{"formula": "amorphous SiO2 of low density", "case": "one NH3 molecule", "xc": "PBE0-D3(BJ) on r²SCAN+rVV10 geometries", "remark": "not checked against measurements; the glass is a bond-switching model", "E_sol (most stable site, vs. free gas, < 0 if bound, median of 5 cells) [eV]": -0.75}
{"formula": "glassy Si3N4", "case": "one Ne atom", "xc": "rev-vdW-DF2 on r²SCAN+rVV10 geometries", "remark": "not checked against measurements; a learned potential made the glass", "E_sol (most stable site, vs. free gas, < 0 if bound, median of 5 cells) [eV]": 0.29}
{"formula": "hydrogenated a-SiC containing 42 atom % H (Si40C44H60 supercell)", "case": "one HCl molecule", "xc": "rev-vdW-DF2 on r²SCAN+rVV10 geometries", "remark": "not checked against measurements; the glass is a bond-switching model; for the intact gas, which may also react with the glass", "E_sol (most stable site, vs. free gas, < 0 if bound, median of 5 cells) [eV]": -0.18}
{"formula": "glassy Si2N2O", "case": "one H2O molecule", "xc": "r²SCAN on r²SCAN+rVV10 geometries", "remark": "not checked against measurements; a learned potential made the glass; for the intact gas, which may also react with the glass", "E_sol (most stable site, vs. free gas, < 0 if bound, median of 5 cells) [eV]": -0.43}
{"formula": "amorphous Si40O40N18C10H14 cell representing SiOCN with 11 at.% H", "case": "one CH4 molecule", "xc": "PBE0-D3(BJ) on r²SCAN+rVV10 geometries", "remark": "not checked against measurements; the glass is a bond-switching model", "E_sol (most stable site, vs. free gas, < 0 if bound, median of 5 cells) [eV]": -0.39}
{"formula": "organosilicate glass (SiCOH) with one methyl group to three Si (modelled as Si30C10O55H30)", "case": "one HF molecule", "xc": "r²SCAN on r²SCAN+rVV10 geometries", "remark": "not checked against measurements; the glass is a bond-switching model", "E_sol (most stable site, vs. free gas, < 0 if bound, median of 5 cells) [eV]": -0.44}
{"formula": "FSG (SiOF) with 7 at.% F (modeled as Si36F8O68)", "case": "one HF molecule", "xc": "PBE0-D3(BJ) on r²SCAN+rVV10 geometries", "remark": "not checked against measurements; the glass is a bond-switching model", "E_sol (most stable site, vs. free gas, < 0 if bound, median of 5 cells) [eV]": -0.36}
{"formula": "glassy Al2SiO5", "case": "one He atom", "xc": "rev-vdW-DF2 on r²SCAN+rVV10 geometries", "remark": "not checked against measurements; a learned potential made the glass; in some cells counted from a lower form of the glass", "E_sol (most stable site, vs. free gas, < 0 if bound, median of 5 cells) [eV]": 0.04}
{"formula": "amorphous SiN:H containing 20 at.% hydrogen (modeled as Si44N62H26)", "case": "one Kr atom", "xc": "r²SCAN on r²SCAN+rVV10 geometries", "remark": "not checked against measurements; the glass is a bond-switching model", "E_sol (most stable site, vs. free gas, < 0 if bound, median of 5 cells) [eV]": 0.79}
{"formula": "porous OSG (SiCOH) network of composition Si27C18O45H54 with three Si atoms for every two methyl groups", "case": "one He atom", "xc": "PBE0-D3(BJ) on r²SCAN+rVV10 geometries", "remark": "not checked against measurements; the glass is a bond-switching model", "E_sol (most stable site, vs. free gas, < 0 if bound, median of 5 cells) [eV]": -0.04}
{"formula": "sp²-bonded amorphous phase of BN", "case": "one He atom", "xc": "PBE0-D3(BJ) on r²SCAN+rVV10 geometries", "remark": "not checked against measurements; the glass is a bond-switching model", "E_sol (most stable site, vs. free gas, < 0 if bound, median of 5 cells) [eV]": -0.05}
{"formula": "CH2-bridged OSG (SiCOH) with CH2 at 25% of the bridging sites (modeled as Si32C16O48H32)", "case": "one N2 molecule", "xc": "r²SCAN+rVV10", "remark": "not checked against measurements; the glass is a bond-switching model", "E_sol (most stable site, vs. free gas, < 0 if bound, median of 5 cells) [eV]": -0.27, "median solution energy over 5 cells with zero-point correction (most favourable site in each, relative to the free gas, negative if bound) [eV]": -0.24}
{"formula": "H-free amorphous silicon oxycarbide with 9 at.% C (Si42C10O64 model)", "case": "one Ar atom", "xc": "rev-vdW-DF2 on r²SCAN+rVV10 geometries", "remark": "not checked against measurements; the glass is a bond-switching model", "E_sol (most stable site, vs. free gas, < 0 if bound, median of 5 cells) [eV]": -0.27}
{"formula": "amorphous SiO2 with one OH group per six Si atoms (Si36O75H6 model)", "case": "one HCl molecule", "xc": "rev-vdW-DF2 on r²SCAN+rVV10 geometries", "remark": "not checked against measurements; the glass is a bond-switching model", "E_sol (most stable site, vs. free gas, < 0 if bound, median of 5 cells) [eV]": -0.40}
{"formula": "hydrogenated amorphous silicon carbonitride (SiCN:H) with 21% H (modelled as Si46N32C26H28)", "case": "one CO2 molecule", "xc": "r²SCAN on r²SCAN+rVV10 geometries", "remark": "not checked against measurements; the glass is a bond-switching model; for the intact gas, which may also react with the glass; in some cells counted from a lower form of the glass", "E_sol (most stable site, vs. free gas, < 0 if bound, median of 5 cells) [eV]": -0.07}
{"formula": "a-C:H with 36 at.% H (modeled as C96H54)", "case": "one Kr atom", "xc": "PBE0-D3(BJ) on r²SCAN+rVV10 geometries", "remark": "not checked against measurements; the glass is a bond-switching model", "E_sol (most stable site, vs. free gas, < 0 if bound, median of 5 cells) [eV]": -0.25}
{"formula": "Si32P4O74 model of phosphosilicate glass with one phosphorus atom per eight silicon atoms", "case": "one HF molecule", "xc": "rev-vdW-DF2 on r²SCAN+rVV10 geometries", "remark": "not checked against measurements; the glass is a bond-switching model", "E_sol (most stable site, vs. free gas, < 0 if bound, median of 5 cells) [eV]": -0.66}
{"formula": "B-doped silica glass with B/Si = 4/15 (simulated as Si30B8O72)", "case": "one Ar atom", "xc": "PBE0-D3(BJ) on r²SCAN+rVV10 geometries", "remark": "not checked against measurements; the glass is a bond-switching model", "E_sol (most stable site, vs. free gas, < 0 if bound, median of 5 cells) [eV]": -0.24}
{"formula": "hydrogenated amorphous silicon, with 10% H (modelled as H12Si108)", "case": "one N2 molecule", "xc": "rev-vdW-DF2 on r²SCAN+rVV10 geometries", "remark": "not checked against measurements; a learned potential made the glass; for the intact gas, which may also react with the glass", "E_sol (most stable site, vs. free gas, < 0 if bound, median of 5 cells) [eV]": 0.07}
{"formula": "amorphous SiCN:H dielectric whose H atomic fraction is 39% (represented by Si36N22C28H54)", "case": "one Kr atom", "xc": "r²SCAN on r²SCAN+rVV10 geometries", "remark": "not checked against measurements; the glass is a bond-switching model", "E_sol (most stable site, vs. free gas, < 0 if bound, median of 5 cells) [eV]": -0.01}
{"formula": "glassy AlN", "case": "one Kr atom", "xc": "r²SCAN+rVV10", "remark": "not checked against measurements; a learned potential made the glass", "E_sol (most stable site, vs. free gas, < 0 if bound, median of 5 cells) [eV]": 3.65, "median solution energy over 5 cells with zero-point correction (most favourable site in each, relative to the free gas, negative if bound) [eV]": 3.68}
{"formula": "amorphous Si28B24N54C8H10 cell representing SiBCN with 8 at.% H", "case": "one Ne atom", "xc": "rev-vdW-DF2 on r²SCAN+rVV10 geometries", "remark": "not checked against measurements; the glass is a bond-switching model", "E_sol (most stable site, vs. free gas, < 0 if bound, median of 5 cells) [eV]": -0.12}
{"formula": "glassy Si4O5N2", "case": "one H2 molecule", "xc": "PBE0-D3(BJ) on r²SCAN+rVV10 geometries", "remark": "not checked against measurements; a learned potential made the glass", "E_sol (most stable site, vs. free gas, < 0 if bound, median of 5 cells) [eV]": -0.14}
{"formula": "glassy Nb2O5", "case": "one Ne atom", "xc": "rev-vdW-DF2 on r²SCAN+rVV10 geometries", "remark": "not checked against measurements; a learned potential made the glass", "E_sol (most stable site, vs. free gas, < 0 if bound, median of 5 cells) [eV]": -0.04}
{"formula": "glassy Ta2O5", "case": "one Ar atom", "xc": "r²SCAN on r²SCAN+rVV10 geometries", "remark": "not checked against measurements; a learned potential made the glass", "E_sol (most stable site, vs. free gas, < 0 if bound, median of 5 cells) [eV]": 0.49}
{"formula": "glassy HfO2", "case": "one He atom", "xc": "rev-vdW-DF2 on r²SCAN+rVV10 geometries", "remark": "not checked against measurements; a learned potential made the glass", "E_sol (most stable site, vs. free gas, < 0 if bound, median of 5 cells) [eV]": 0.27}
{"formula": "borophosphosilicate glass (Si28B6P4O75, B:P:Si = 3:2:14)", "case": "one H2O molecule", "xc": "r²SCAN+rVV10", "remark": "not checked against measurements; the glass is a bond-switching model", "E_sol (most stable site, vs. free gas, < 0 if bound, median of 5 cells) [eV]": -0.73, "median solution energy over 5 cells with zero-point correction (most favourable site in each, relative to the free gas, negative if bound) [eV]": -0.61}
{"formula": "glassy TiO2", "case": "one H2 molecule", "xc": "r²SCAN+rVV10", "remark": "not checked against measurements; a learned potential made the glass", "E_sol (most stable site, vs. free gas, < 0 if bound, median of 5 cells) [eV]": 0.12, "median solution energy over 5 cells with zero-point correction (most favourable site in each, relative to the free gas, negative if bound) [eV]": 0.25}